Computed values

The Si$_{\mathrm{Mg}}$ defect in Mg$_{3}$CdTe$_{4}$ [P-43m] (atomically ordered alloy) was studied in DD-RSH-CAM, where its r$_{min}$(Si–Te), charge state q = +2 equals 2.54 Å, its Si off-site displacement, q = +2 equals 0.02 Å, its r$_{min}$(Si–Te), charge state q = -1 equals 2.76 Å, its Si off-site displacement, q = -1 equals 1.40 Å, its r$_{min}$(Si–Cd), charge state q = -2 equals 2.61 Å and its Si off-site displacement, q = -2 equals 0.84 Å.